Crystal, Space group, Case, experiment, Theory, Result
VLiO2, "C2/m, No. 12", -, VLiO2 (R-3m): density = 4.4 g/cm³, r²SCAN+U, density 4.17 g/cm³
LiCuS, F-43m, -, -, r2SCAN meta-GGA, density 4.03 g/cm³; energy above competing phases 29 meV/atom; cohesive energy 3.65 eV/atom
YF, "P-3m1, No. 164", -, -, GGA-PBE, density 4.52 g/cm³; energy above competing phases 315 meV/atom; cohesive energy 5.10 eV/atom; states at Fermi level 0.45 per eV per atom
FeAsO4, Pmn21, -, "FeAsO4 (monoclinic, P21/c): density = 4.32 g/cm³ (single crystal, specific gravity)", r²SCAN+U, density 4.85 g/cm³
FeSbO4, "P2/c, No. 13", -, "FeSbO4 (rutile, P42/mnm): density = 6 g/cm³ (powder)", r²SCAN+U, density 6.12 g/cm³; energy above competing phases 13 meV/atom
LaP3O9, "C2221, No. 20", -, LaP3O9 (amorphous): density = 3.26 g/cm³ (melt-quenched glass), r2SCAN meta-GGA, density 3.42 g/cm³; energy above competing phases -10 meV/atom; cohesive energy 5.78 eV/atom
Fe3Mg7O10, "C2/m, No. 12", -, -, r²SCAN+U, density 4.18 g/cm³; energy above competing phases 40 meV/atom; states at Fermi level 0.11 per eV per atom
TiCsF4, "Cmcm, No. 63", -, -, r2SCAN meta-GGA, density 3.78 g/cm³; energy above competing phases 19 meV/atom; cohesive energy 4.99 eV/atom
PdCrO4, Cmcm, -, -, r²SCAN+rVV10, density 4.64 g/cm³; energy above competing phases 91 meV/atom; cohesive energy 4.55 eV/atom
CaBe2Ge2, P4/nmm, -, "density = 4.21 g/cm³ (CaBe2Ge2 type, X-ray diffraction)", GGA-PBE, density 4.21 g/cm³; energy above competing phases 31 meV/atom; cohesive energy 3.63 eV/atom; states at Fermi level 0.15 per eV per atom
YGa3, Pm-3m, -, -, r2SCAN meta-GGA, density 6.46 g/cm³; energy above competing phases 53 meV/atom; cohesive energy 3.70 eV/atom; states at Fermi level 0.43 per eV per atom
Y3CoNi2Ga3, P-62m, no spin, -, r2SCAN meta-GGA, density 6.83 g/cm³; cohesive energy 4.41 eV/atom; states at Fermi level 0.77 per eV per atom
Dion–Jacobson Nb3Ba2CsO10, -, -, -, GGA-PBE, density 5.49 g/cm³; energy above competing phases -5 meV/atom; cohesive energy 6.34 eV/atom
PtUSi, "Cmcm, No. 63", -, -, r2SCAN meta-GGA, density 12.77 g/cm³; energy above competing phases -60 meV/atom; cohesive energy 6.19 eV/atom; states at Fermi level 0.80 per eV per atom
In2CuKSe4, "Cc, No. 9", -, -, r2SCAN meta-GGA, density 4.68 g/cm³; energy above competing phases 52 meV/atom; cohesive energy 3.24 eV/atom
SiH4, "P21/c, No. 14", -, -, r²SCAN+D3, density 0.86 g/cm³; energy above competing phases 2 meV/atom